Computed values

| Formula | Symmetry | System | Functional | Remark | Result |
|---|---|---|---|---|---|
| TaVRuAl intermetallic | F-43m, #216 | neutral tantalum vacancy, cell size N_atoms = 32 | MS0 | doubtful: the moment doesn't fit the electron count, so bands are partly filled on this k-mesh | total spin magnetic moment of the cell 19.13 Bohr magnetons; maximum atom-resolved spin moment 2.180 Bohr magnetons |
| niobium nitride (Nb3N) | Pnma, #62 | (001) slab, 8.1 Å thick layer | r²SCAN+SOC | - | vacuum work function 3.5 eV |